Simulation summary

According to r2SCAN+rVV10, freestanding single-vacancy graphene (one C removed) with one S atom on it (remark: barely checked against measurements) has a change in adsorption energy from the pristine sheet to the deepest site, negative if more strongly bound of -6.56 eV.